Calculated properties

| Compound | Space group | System | Functional | Remark | Substitution energy E$_{sub}$ [eV] |
|---|---|---|---|---|---|
| RhScSr$_3$O$_6$ | R$\bar{3}$c, no. 167 | Na$_{Sr}$, substituted fraction x = 1/12 | r2SCAN+D3(BJ)-ATM | doubtful: it includes the strain energy of another functional's geometry | 3.7 |